{"formula": "CH₃CHCH(ads) → CH₃CCH(ads) + H(ads) on the Ru(101̄1) surface", "xc": "RPBE//rev-vdW-DF2", "activation energy from the adsorbed reactant [eV]": 0.32}
{"formula": "the reaction Mo(N(CH3)2)* → Mo(CH3NCH2)* + H* on Mo(111)", "xc": "rev-vdW-DF2", "remark": "this method missed its lab check; the barrier may be too low, as DFT didn't follow the whole path", "activation energy from the adsorbed reactant [eV]": 0.55}
{"formula": "reaction AlH(Me-amd)* → Al(Me-amd)* + H* on Rh(111)", "case": "Me-amd: N,N'-dimethylacetamidinate", "xc": "r2SCAN+rVV10//rev-vdW-DF2", "remark": "the same calculation in rev-vdW-DF2 missed its lab check; the slab's lower magnetic state isn't used", "activation energy from the adsorbed reactant [eV]": 0.07}
{"formula": "the reaction Al(N(CH3)2)(EtCp)* → Al(EtCp)* + N(CH3)2* on Al/Ir-terminated IrAl(110)", "xc": "r2SCAN+rVV10//rev-vdW-DF2", "remark": "the same calculation in rev-vdW-DF2 missed its lab check; the barrier may be far too high, as the path may not begin at the reactant's lowest pose", "activation energy from the adsorbed reactant [eV]": 1.27}
{"formula": "the reaction HCHO* → HCO* + H* on Ir(111) precovered with 13.6 F per nm²", "case": "1.03 nm² cell", "xc": "optB88-vdW//rev-vdW-DF2", "remark": "the same calculation in rev-vdW-DF2 missed its lab check on clean surfaces' barriers", "activation energy from the adsorbed reactant [eV]": 0.70, "reverse activation energy relative to the separately adsorbed products [eV]": 0.91}